Simulation summary

- Li2Mg3PuO6 in C2/m: r2SCAN VB effective density of states at 300 K 3.6e+20 cm⁻³, energy separation to the next valence band of the same spin 0.10 eV, energy distance to the opposite-spin VBM 1.89 eV
- Sc6MgAl3 in P21/m: r2SCAN mean Sc Bader volume 15.2 Å³, mean Mg Bader volume 20.4 Å³, mean Al Bader volume 32.6 Å³
- Rb2NaPu3O12 in R-3m: r2SCAN in-plane (ab) electron effective mass 1.4 m_0
- Cu2(SO4)3 in C2/c: r2SCAN + SOC spin-orbit-induced spin splitting in the valence band 0.00 meV, k-linear spin-splitting coefficient of the valence band 0.00 eV Å, spin-orbit-induced spin splitting in the conduction band 0.00 meV, conduction band spin splitting parameter α_c 0.00 eV Å